rhombohedral Al3As6Ga4Sb (space group #160) was studied in DFT (LDA) (remark: doubtful: it includes the strain energy of another functional's geometry), where its formation energy equals -0.33 eV/atom.
trigonal AsGa6P2Sb3 (space group #156) was studied in DFT-r2SCAN, where its formation energy equals -0.28 eV/atom.
SiGa (space group I-4m2) was studied in PET-OMat-S (machine-learned potential), where its formation energy equals 0.26 eV/atom.
Within DFT (LDA), tetragonal CrPt4Zn (space group #123) (remark: not the ground state; doubtful: it includes the strain energy of another functional's geometry) is found to have a formation energy of -0.32 eV/atom.
Within DFT-r2SCAN, cubic Br6Cs2U (space group #225) (remark: doubtful: the cells may be in different spin or electronic states, so their differences needn't come from the stated change) is found to have a formation energy of -1.99 eV/atom.
Within DFT-r2SCAN, orthorhombic AgInS2 (space group #38) is found to have a formation energy of -0.48 eV/atom.
Within DFT-HSE06, cubic Mg3OSi (space group #221) (remark: doubtful: it includes the strain energy of another functional's geometry) is found to have a formation energy of -1.06 eV/atom.
orthorhombic Ba2GaSn2 (space group #36) was studied in DFT-r2SCAN, where its formation energy equals -0.59 eV/atom.
rhombohedral Mn3NiS6 (space group #148) was studied in DFT-r2SCAN (remark: doubtful), where its formation energy equals -0.78 eV/atom.
cubic Cu2Ge (space group #225) was studied in DFT-r2SCAN, where its formation energy equals 0.15 eV/atom.
rhombohedral Be3HgTe7Zn3 (space group #160) was studied in DFT-PBEsol, where its formation energy equals -0.29 eV/atom.
Within WC, hexagonal AlO3Sc (space group #194) (remark: doubtful: it includes the strain energy of another functional's geometry) is found to have a formation energy of -2.97 eV/atom.
orthorhombic AlIn3N2Sb2 (space group #38) was studied in PET-OMat-S (machine-learned potential), where its formation energy equals 0.15 eV/atom.
Within MS2, trigonal AlF6InSr (space group #149) (remark: doubtful: it includes the strain energy of another functional's geometry) is found to have a formation energy of -3.18 eV/atom.
Fe2AlS2 (space group I4/mmm) was studied in AM05, where its formation energy equals -0.23 eV/atom.
K2CAs2 (space group I4/mmm) was studied in DFT-PBEsol, where its formation energy equals 0.19 eV/atom.
Within DFT-PBEsol, Mg2SnCdSe4 (space group C2/m) is found to have a formation energy of -0.83 eV/atom.
Within rev-vdW-DF2, trigonal Pt2Se5Te3V2 (space group #156) is found to have a formation energy of -0.42 eV/atom.
Within AM05, orthorhombic Al5CuNi2 (space group #44) (remark: doubtful: it includes the strain energy of another functional's geometry) is found to have a formation energy of -0.27 eV/atom.
CdMn2Rh3 (space group P4/mmm) was studied in DFT (LDA) (remark: doubtful: it includes the strain energy of another functional's geometry), where its formation energy equals 0.05 eV/atom.
Within DFT-r2SCAN, SrMoF6 (space group Fm-3m) is found to have a formation energy of -3.26 eV/atom.
tetragonal CaMgSb2 (space group #139) was studied in DFT-PBEsol, where its formation energy equals -0.67 eV/atom.
Sr2Ge3Se8 (space group C2/m) was studied in MACE-MPA-0 (machine-learned potential) (remark: doubtful: it relaxed to a cell whose proportions differ from the given one's by over 8%), where its formation energy equals -0.62 eV/atom.
orthorhombic B4Cr2GaV (space group #47) was studied in DFT (LDA) (remark: doubtful: it includes the strain energy of another functional's geometry), where its formation energy equals -0.56 eV/atom.
Na2CaSiSe4 (space group I-42m) was studied in DFT-HSE06, where its formation energy equals -1.21 eV/atom.
orthorhombic GeNbO4 (space group #65) was studied in DFT (LDA) (remark: doubtful: it includes the strain energy of another functional's geometry), where its formation energy equals -2.50 eV/atom.
orthorhombic C2HfSiTa3 (space group #63) was studied in r²SCAN+SOC (remark: doubtful: it includes the strain energy of another functional's geometry), where its formation energy equals -0.72 eV/atom.
Within RPA@r²SCAN, tetragonal MgN4Zr3 (space group #139) is found to have a formation energy of -1.70 eV/atom.
Within r²SCAN-L, rhombohedral FeNi6 (space group #166) (remark: doubtful: it includes the strain energy of another functional's geometry) is found to have a formation energy of 0.00 eV/atom.
Within MACE-MPA-0 (machine-learned potential), tetragonal Li5PS (space group #123) is found to have a formation energy of -0.93 eV/atom.
Within SCAN, K2CdGeTe4 (space group I-42m) (remark: doubtful: it includes the strain energy of another functional's geometry) is found to have a formation energy of -0.68 eV/atom.
Within SevenNet-l3i5 (machine-learned potential), orthorhombic CSi (space group #44) (remark: doubtful: it includes the strain energy of another functional's geometry) is found to have a formation energy of 0.69 eV/atom. In the lab, CSi (3C, F-43m) shows a formation enthalpy of -66.9 kJ/mol (300 K).